Calculated properties

CdZnTe2 in Pmn2_1 (+2% biaxial strain in the (001) plane, other dimensions held) was studied in HSE06@PBE, where its theoretical band gap equals 1.48 eV. Within HSE06@PBE, a sheet of HfSTe (+0.75% biaxial strain in its plane) (remark: doubtful) is found to have an ionization energy of 5.65 eV.